Calculated properties

| Formula | Space group | Case | Theory | Remark | Result |
|---|---|---|---|---|---|
| Bi2O2Te | #139 | Se(Te), site fraction 1/5 | r2SCAN+rVV10 | - | substitution energy E_sub -0.38 eV |
| CaLaS2 | #123 | (110)-oriented surface, d_slab = 8.6 Å | r²SCAN | - | surface energy γ 0.59 J/m^2 |
| AuSb | #166 | (11-20)-oriented surface, d_slab = 8.2 Å | GGA-PBEsol | - | vacuum work function 4.56 eV |
| Ni3Al8 | C2/m | Cu substituting for Ni (next to 12 Al), 1 in 9 | r2SCAN+rVV10 | - | substitution energy E_sub 0.81 eV |
| YV2Pd9 | #123 | Ag(Pd) (site 2 of 4), site fraction 1/18 | r²SCAN | doubtful | average DOS within approximately ±0.4 eV of the Fermi level 0.628 states/eV per atom; spin polarization ratio near the Fermi energy 52.44 % |
| In3PAs2 | #186 | neutral Va(As) (site 1 of 2), 36-atom host supercell | GGA-PBEsol | doubtful | total spin magnetic moment of the cell 0.333 Bohr magnetons; largest local magnetic moment (spin contribution) 0.022 Bohr magnetons |
| In8P5As3 | #156 | neutral Va(In) (site 3 of 8), 48-atom host supercell | HISS | doubtful | total spin magnetic moment of the cell 0.500 Bohr magnetons; largest local magnetic moment (spin contribution) 0.547 Bohr magnetons |
| SrLa2O4 | Fd-3m | Sc substituting for La, 1 in 8 | HSE06 | - | calculated maximum gap around the Fermi energy 4.949 eV; calculated energy gap between occupied and unoccupied states 4.949 eV |
| BaGa3 | #194 | (10-11)-oriented surface, d_slab = 3.6 Å | r²SCAN | - | calculated bandgap 0.24 eV |
| ZrPt3Al2 | #194 | Zn(Al), site fraction 1/12 | optPBE-vdW | - | average DOS within approximately ±0.4 eV of the Fermi level 0.429 states/eV per atom |
| ferroelectric RbH2PO4 | #43 | neutral Va(Rb), 32-atom supercell, elemental reference states | SCAN | doubtful: it includes the strain energy of another functional's geometry | E_f 5.93 eV |
| AuNi5Te8 | I-4m2 | neutral Te vacancy (next to 1 Au and 3 Ni), 28-atom cell | HSE06 | - | average DOS within approximately ±0.4 eV of the Fermi level 0.425 states/eV per atom |
| CrGeO4 | I41md | (110) surface, 4.4 Å film | BEEF-vdW | doubtful: it includes the strain energy of another functional's geometry | surface energy γ 0.93 J/m^2 |
| Ag4Cu | #123 | - | BEEF-vdW | - | average DOS within approximately ±0.4 eV of the Fermi level 0.285 states/eV per atom |
| CsFeGaF6 | #149 | (11-20)-oriented surface, d_slab = 8.1 Å | HSE06 | - | surface energy γ 0.33 J/m^2 |
| SrPd2Au4 | #139 | (100)-oriented surface, d_slab = 3.5 Å | HSE06 | - | vacuum work function 5.28 eV |